Calculated properties

A surface Hf atom (bonded to 4 O and 2 F, and to F of the adsorbate; 3.2 Å below the adsorbate-free surface's top heavy atom) beside intact adsorbed SiF4 on amorphous HfO2 with 6.7 F per nm² (coverage 0.84 per nm²) was studied in HSE06 ΔSCF on r2SCAN+rVV10 geometries (remark: its lab check passed, but had no case like this; one small patch, and a learned potential made the glass; the surface is metastable, as it has a lower form; its calibration, in a metal, may not carry over; a bond of the surface opens; less sure for a transition metal in a compound), where its core-level Hf 4f7/2 binding energy (from the vacuum level of the adsorbate-free surface, calibrated to one measured line) equals 22.93 eV.